Computed values

Compound & Symmetry & System & Functional & Result \\
\hline
orthorhombic Ti$_{5}$Pb & No. 65 & keeping the Ti$_{5}$Ge lattice & r2SCAN & mean nearest-neighbour (NN) spacing 2.756 Å; mean distance between the lead site and the 12 closest atoms 2.903 Å \\
cubic Li$_{2}$CdTl & No. 216 & - & PET-OMAD-S (machine-learned potential) & softest optical mode frequency at q = 0 (negative if unstable) 109.1 cm^-1 \\